Calculated properties

r²SCAN+rVV10 shifted to the HSE06 gap predicts that Te (R-3) has a refractive index at long wavelengths of 5.35, an electronic permittivity of 28.6, a refractive index at 589 nm of 4.85, a birefringence at long wavelengths of 1.536, a birefringence at 589 nm of 1.009 and an onset of direct absorption at 1 per μm of 1.03 eV. Experimentally, Te (P3121) has an electronic permittivity of 38 (along c, 298 K) and a size of the birefringence of 1.45 (single crystal). Experimentally, Te (trigonal, P3121) has a refractive index of 4.8 (polycrystal, extrapolated to infinite wavelength).

r²SCAN+rVV10 shifted to the HSE06 gap gives TiSnO3 (P21/m) a refractive index at long wavelengths of 2.31, an electronic permittivity of 5.34, a refractive index at 589 nm of 2.42, a birefringence at long wavelengths of 0.155, a birefringence at 589 nm of 0.192 and a Abbe number of 15.

r²SCAN+U shifted to the HSE06 gap gives LiCr2SbO6 (R3) a refractive index at long wavelengths of 2.05, an electronic permittivity of 4.20, a refractive index at 589 nm of 2.10, a birefringence at long wavelengths of 0.004, a birefringence at 589 nm of 0.001 and a Abbe number of 29.

r²SCAN+rVV10 shifted to the HSE06 gap gives K2GeOS2 (C2/m) a refractive index at long wavelengths of 1.83, an electronic permittivity of 3.36, a refractive index at 589 nm of 1.88, a birefringence at long wavelengths of 0.223, a birefringence at 589 nm of 0.254 and a Abbe number of 26.

r²SCAN shifted to the HSE06 gap gives LiRhSe2 (P-3m1) a refractive index at long wavelengths of 3.63, an electronic permittivity of 13.2, a refractive index at 589 nm of 4.23, a birefringence at long wavelengths of 0.450, a birefringence at 589 nm of 1.554 and an onset of direct absorption at 1 per μm of 1.55 eV.

r²SCAN shifted to the HSE06 gap + SOC predicts that Cs4Rb2BiSb (P-6m2) has a refractive index at long wavelengths of 2.76, an electronic permittivity of 7.61, a refractive index at 589 nm of 2.01, a birefringence at long wavelengths of 0.079, a birefringence at 589 nm of 0.138 and an onset of direct absorption at 1 per μm of 0.64 eV.

r²SCAN+U shifted to the HSE06 gap gives Na3Yb2CrO6 (C2/m) a refractive index at long wavelengths of 1.77, an electronic permittivity of 3.14, a refractive index at 589 nm of 1.79, a birefringence at long wavelengths of 0.099, a birefringence at 589 nm of 0.105 and a Abbe number of 55.

r²SCAN+rVV10 shifted to the HSE06 gap gives TlAtBr2 (R-3m) a refractive index at long wavelengths of 2.07, an electronic permittivity of 4.29, a refractive index at 589 nm of 2.23, a birefringence at long wavelengths of 0.650, a birefringence at 589 nm of 0.825 and an onset of direct absorption at 1 per μm of 2.60 eV.

r²SCAN+rVV10 shifted to the HSE06 gap gives NiSiSe3 (C2/m) a refractive index at long wavelengths of 2.67, an electronic permittivity of 7.15, a refractive index at 589 nm of 2.92, a birefringence at long wavelengths of 0.402, a birefringence at 589 nm of 0.483 and an onset of direct absorption at 1 per μm of 2.50 eV.

r²SCAN shifted to the HSE06 gap predicts that LaP5O14 (Pmna) has a refractive index at long wavelengths of 1.59, an electronic permittivity of 2.53, a refractive index at 589 nm of 1.60, a birefringence at long wavelengths of 0.021, a birefringence at 589 nm of 0.022 and a Abbe number of 81.

r²SCAN shifted to the HSE06 gap gives Ca2LaTaN4 (Pmn2_1) a refractive index at long wavelengths of 2.31, an electronic permittivity of 5.32, a refractive index at 589 nm of 2.42, a birefringence at long wavelengths of 0.050, a birefringence at 589 nm of 0.070 and a Abbe number of 16.

r²SCAN+rVV10 shifted to the HSE06 gap gives H3PO3 (Pna2_1) a refractive index at long wavelengths of 1.53, an electronic permittivity of 2.35, a refractive index at 589 nm of 1.54, a birefringence at long wavelengths of 0.026, a birefringence at 589 nm of 0.027 and a Abbe number of 78.

r²SCAN+U shifted to the HSE06 gap predicts that FeTa3(PO4)6 (R3) has a refractive index at long wavelengths of 1.72, an electronic permittivity of 2.97, a refractive index at 589 nm of 1.76, a birefringence at long wavelengths of 0.009, a birefringence at 589 nm of 0.010 and a Abbe number of 32.

r²SCAN+U shifted to the HSE06 gap predicts that Rb3Co(NO3)Cl4 (Pnma) has a refractive index at long wavelengths of 1.58, an electronic permittivity of 2.51, a refractive index at 589 nm of 1.60, a birefringence at long wavelengths of 0.062, a birefringence at 589 nm of 0.067 and a Abbe number of 46.

r²SCAN+rVV10 shifted to the HSE06 gap predicts that K2ReBr5Cl (I4mm) has a refractive index at long wavelengths of 1.97, an electronic permittivity of 3.87, a refractive index at 589 nm of 2.06, a birefringence at long wavelengths of 0.045, a birefringence at 589 nm of 0.064 and a Abbe number of 11.

r²SCAN shifted to the HSE06 gap predicts that Cs3NaOs2O8 (P-3m1) has a refractive index at long wavelengths of 1.85, an electronic permittivity of 3.42, a refractive index at 589 nm of 1.93, a birefringence at long wavelengths of 0.054, a birefringence at 589 nm of 0.058 and an onset of direct absorption at 1 per μm of 2.53 eV.

r²SCAN shifted to the HSE06 gap gives Ac2CuP2O (C2/m) a refractive index at long wavelengths of 3.27, an electronic permittivity of 10.7, a refractive index at 589 nm of 3.14, a birefringence at long wavelengths of 0.540, a birefringence at 589 nm of 0.405 and an onset of direct absorption at 1 per μm of 0.68 eV.

r²SCAN+U shifted to the HSE06 gap gives Tl2V5O13 (I4mm) a refractive index at long wavelengths of 2.10, an electronic permittivity of 4.41, a refractive index at 589 nm of 2.26, a birefringence at long wavelengths of 0.095, a birefringence at 589 nm of 0.001 and an onset of direct absorption at 1 per μm of 2.59 eV.

r²SCAN shifted to the HSE06 gap gives Rb4BaSi3O9 (Ama2) a refractive index at long wavelengths of 1.62, an electronic permittivity of 2.62, a refractive index at 589 nm of 1.63, a birefringence at long wavelengths of 0.004, a birefringence at 589 nm of 0.004 and a Abbe number of 65.

r²SCAN shifted to the HSE06 gap predicts that NaBeCrSe3 (Cmcm) has a refractive index at long wavelengths of 2.72, an electronic permittivity of 7.38, a refractive index at 589 nm of 2.95, a birefringence at long wavelengths of 0.400, a birefringence at 589 nm of 0.410 and an onset of direct absorption at 1 per μm of 1.74 eV.

r²SCAN shifted to the HSE06 gap predicts that CsKTcO4 (P21/m) has a refractive index at long wavelengths of 1.75, an electronic permittivity of 3.08, a refractive index at 589 nm of 1.66, a birefringence at long wavelengths of 0.039, a birefringence at 589 nm of 0.121 and an onset of direct absorption at 1 per μm of 1.69 eV.

r²SCAN+rVV10 shifted to the HSE06 gap predicts that C10H11MnO3 (P2_1/m) has a refractive index at long wavelengths of 1.82, an electronic permittivity of 3.31, a refractive index at 589 nm of 1.86, a birefringence at long wavelengths of 0.031, a birefringence at 589 nm of 0.046 and a Abbe number of 26.

r²SCAN shifted to the HSE06 gap gives Ba3Sc2O5Se (P4/mmm) a refractive index at long wavelengths of 2.12, an electronic permittivity of 4.47, a refractive index at 589 nm of 2.18, a birefringence at long wavelengths of 0.037, a birefringence at 589 nm of 0.047 and a Abbe number of 23.

r²SCAN shifted to the HSE06 gap + SOC gives Pb4Zn2Si3O11(SO4) (P2_1) a refractive index at long wavelengths of 1.90, an electronic permittivity of 3.61, a refractive index at 589 nm of 1.94, a birefringence at long wavelengths of 0.007, a birefringence at 589 nm of 0.006 and a Abbe number of 30. Measurements on it find a refractive index of 1.899 (queitite, at 589 nm, least principal value).

r²SCAN shifted to the HSE06 gap gives Tl2PdF6 (P-3m1) a refractive index at long wavelengths of 2.03, an electronic permittivity of 4.13, a refractive index at 589 nm of 2.16, a birefringence at long wavelengths of 0.044, a birefringence at 589 nm of 0.100 and a Abbe number of 8.0.

r²SCAN shifted to the HSE06 gap gives IrSbSe (P21/c) a refractive index at long wavelengths of 3.78, an electronic permittivity of 14.3, a refractive index at 589 nm of 4.78, a birefringence at long wavelengths of 0.130, a birefringence at 589 nm of 0.539 and an onset of direct absorption at 1 per μm of 1.69 eV.

r²SCAN+U+rVV10 shifted to the HSE06 gap gives Fe2I5Br (P1) a refractive index at long wavelengths of 2.27, an electronic permittivity of 5.14, a refractive index at 589 nm of 2.89, a birefringence at long wavelengths of 0.173, a birefringence at 589 nm of 0.627 and an onset of direct absorption at 1 per μm of 2.11 eV.

r²SCAN shifted to the HSE06 gap + SOC predicts that Cs3Na2NpS6 (C2/m) has a refractive index at long wavelengths of 2.28, an electronic permittivity of 5.18, a refractive index at 589 nm of 2.37, a birefringence at long wavelengths of 0.031, a birefringence at 589 nm of 0.124 and an onset of direct absorption at 1 per μm of 1.60 eV.

r²SCAN shifted to the HSE06 gap + SOC predicts that BiCdCl (Cm) has a refractive index at long wavelengths of 3.41, an electronic permittivity of 11.6, a refractive index at 589 nm of 3.10, a birefringence at long wavelengths of 0.720, a birefringence at 589 nm of 0.588 and an onset of direct absorption at 1 per μm of 0.55 eV.

r²SCAN+rVV10 shifted to the HSE06 gap predicts that AcNb6Cl18 (R-3) has a refractive index at long wavelengths of 2.40, an electronic permittivity of 5.75, a refractive index at 589 nm of 2.56, a birefringence at long wavelengths of 0.008, a birefringence at 589 nm of 0.027 and an onset of direct absorption at 1 per μm of 1.43 eV.

r²SCAN+U+rVV10 shifted to the HSE06 gap predicts that Ca2PbCoCl8 (P2/m) has a refractive index at long wavelengths of 1.82, an electronic permittivity of 3.31, a refractive index at 589 nm of 1.86, a birefringence at long wavelengths of 0.067, a birefringence at 589 nm of 0.074 and a Abbe number of 32.

r²SCAN+rVV10 shifted to the HSE06 gap predicts that BaAs2 (P2_1/c) has a refractive index at long wavelengths of 3.28, an electronic permittivity of 10.7, a refractive index at 589 nm of 3.77, a birefringence at long wavelengths of 0.532, a birefringence at 589 nm of 0.711 and an onset of direct absorption at 1 per μm of 1.31 eV.